* CsRbTl2Hg2S4 (P2), +1% biaxial strain in the (001) plane: r2SCAN+D4 V/N 34.1 Å³ per atom
* ReAlSn (I4mm): DFT (PBEsol) V/N 16.3 Å³ per atom
* Ga2CS (I-42d), -3.6% biaxial strain in the (100) plane: PBEsol+D3(BJ) V/N 15.0 Å³ per atom
* MgTiGa6 (P4/mmm): optB86b-vdW V/N 16.5 Å³ per atom
* Ti3Mo3Ge2Si (P-62m), +2% uniaxial strain along [0001]: DFT (PBEsol) V/N 15.2 Å³ per atom
* Al2NP (P-4m2), -1.6% uniaxial strain along [100]: r2SCAN meta-GGA V/N 14.7 Å³ per atom
* Ti3Mo2WB6 (C2): r2SCAN meta-GGA V/N 10.3 Å³ per atom
* Ag2SnSe2Te (Cmc21): r2SCAN meta-GGA V/N 29.8 Å³ per atom
* cubic YOH (F-43m): SG4 V/N 12.0 Å³ per atom
* Ag2Ga2GeO6 (C2/m), at 3 GPa: HSE06 hybrid DFT V/N 12.4 Å³ per atom
* Ga2AlPAs2 (Imm2): r2SCAN meta-GGA V/N 22.0 Å³ per atom
* InAl2P3 (Imm2), at 3 GPa: DFT (PBEsol) V/N 21.2 Å³ per atom
* GaAl5P5As (Cm), -2% biaxial strain in the (001) plane: DFT (PBEsol) V/N 20.2 Å³ per atom
* RbKLi2Se2 (P4mm): PET-MAD-S 1.6 (machine-learned potential) V/N 25.6 Å³ per atom
* Pd3Pt3Cu2 (Immm): r2SCAN+SOC V/N 14.2 Å³ per atom
* Ba3Ti2S7 (I4/mmm), at 0.5 GPa: optB88-vdW V/N 24.5 Å³ per atom